crystal  space group  system  functional  remark  result
FePd  P63/mmc  -1% biaxial strain in the (0001) plane  PBEsol  doubtful  energy difference ΔE with respect to the unstrained lattice 3.223 meV/atom
MnFePtNi  Pmm2  -0.5% biaxial strain in the (001) plane  MACE-MPA-0 (machine-learned potential)  -  energy difference ΔE with respect to the unstrained lattice 0.738 meV/atom; average of the two in-plane principal stresses (tension taken as positive) -1.797 GPa
Ti2NbMoC4  R3m  +6.75% shear strain between [0001] and [1-100]  MACE-MPA-0 (machine-learned potential)  -  energy difference ΔE with respect to the unstrained lattice 30.46 meV/atom; shearing stress (τ) 11.67 GPa
Pd3AuCu4  Pmm2  -1% uniaxial strain along [001]  PBEsol  -  energy difference ΔE with respect to the unstrained lattice 0.719 meV/atom
WMo  Pmm2  +2.4% uniaxial strain along [010]  PBEsol  doubtful  energy difference ΔE with respect to the unstrained lattice 9.130 meV/atom
Th2Co17  R-3m  -3% uniaxial strain along [11-20]  CHGNet 0.3.0 (machine-learned potential)  -  energy difference ΔE with respect to the unstrained lattice 5.020 meV/atom; stress along the uniaxial loading direction (positive for tension) -4.226 GPa
Sc2InN3  P-3m1  +2% biaxial strain in the (0001) plane  PBE  -  energy difference ΔE with respect to the unstrained lattice 11.91 meV/atom; average of the two in-plane principal stresses (tension taken as positive) 8.120 GPa
TiSn3S3Se5  P3m1  -0.5% biaxial strain in the (0001) plane  PBE+D3(BJ)  -  energy difference ΔE with respect to the unstrained lattice 0.516 meV/atom; average of the two in-plane principal stresses (tension taken as positive) -0.668 GPa